DFT results

| crystal | space group | system | theory | remark | result |
|---|---|---|---|---|---|
| hafnium zirconium titanium nitride (Hf₃ZrTi₂N₆) | P1̄, triclinic | point defect Va_N⁰ (next to 3 Hf, 1 Ti and 2 Zr), 24-atom cell, from the pure elements | DFT (PBEsol) | - | ΔEf 3.28 eV |
| gallium aluminum phosphide (GaAl₂P₃) | P3m1, trigonal | (112̄0) face, 5.8 Å film | PET-OMAD-S+D3(BJ) (machine-learned potential) | - | surface energy σ 1.30 J/m² |
| Au-Ni-Sn compound AuNiSn | I4/mmm, tetragonal | - | DFT (PBEsol) | - | mean atomic volume 17.0 Å³/atom |
| Ca2I3Br | C2/m | - | PET-OMat-S (machine-learned potential) | - | E_f -1.84 eV/atom |
| Sr2HfTiO6 | I4/m | - | DFT (PBEsol) | - | mean atomic volume 12.6 Å³/atom |
| rosiaite-type SrSb₂O₆ | - | point defect Srᵢ⁰, 27-atom cell, from the pure elements | PW91 | doubtful: it includes the strain energy of another functional's geometry | ΔEf -0.34 eV |
| cubic AlAs | - | (110) face, 8.1 Å film | PBE+D3(BJ) | - | surface energy σ 0.94 J/m² |
| CsKAgScCl₆ | F4̄3m, cubic | point defect Mg_Ag, 1 in 4 | r2SCAN meta-GGA | - | total magnetization of the cell 0.999 μ_B; largest local magnetic moment (spin contribution) 0.263 μ_B |